Computed values

PBEsol run on lead selenide (space group Pm3̄m, cubic) finished: average Fermi velocity = 5.049 10⁵ m/s
r²SCAN run on Hf2InN (space group R-3m) (remark: doubtful) finished: average Fermi velocity = 4.847 10⁵ m/s
LDA (VWN) run on aluminum (space group P6/mmm, hexagonal) (remark: doubtful) finished: average Fermi velocity = 13.76 10⁵ m/s
LAK run on CaIn₂Sb (space group P4/mmm, tetragonal), in the CaIn₂Bi lattice (remark: doubtful) finished: average Fermi velocity = 7.298 10⁵ m/s
rev-vdW-DF2 run on tungsten dioxide (space group Fm3̄m, cubic) finished: average Fermi velocity = 2.014 10⁵ m/s
HSE06 run on AuSnBi (space group I4mm) (remark: doubtful) finished: average Fermi velocity = 9.525 10⁵ m/s
r²SCAN run on Bi₂PS (space group R3̄m, rhombohedral) finished: average Fermi velocity = 8.666 10⁵ m/s
rMS-RPBEl run on WMoNi₂ (space group P4/mmm, tetragonal) (remark: doubtful) finished: average Fermi velocity = 3.563 10⁵ m/s
PBEsol run on RuIr (space group P3̄m1, trigonal), -3% (0001) biaxial strain finished: average Fermi velocity = 5.415 10⁵ m/s, energy difference ΔE with respect to the unstrained lattice = 62.62 meV/atom, average in-plane stress (tensile positive) = -26.20 GPa
PBEsol run on PtNi (space group Pmmn, orthorhombic) (remark: doubtful) finished: average Fermi velocity = 2.535 10⁵ m/s
HSE06 run on AuZn₂Sn (space group P4/mmm, tetragonal), in the AuZn₂Ag lattice (remark: doubtful) finished: average Fermi velocity = 12.89 10⁵ m/s
v2-sregTM run on VPt3 (space group Pm-3m), at 1.5 GPa (remark: doubtful) finished: average Fermi velocity = 2.745 10⁵ m/s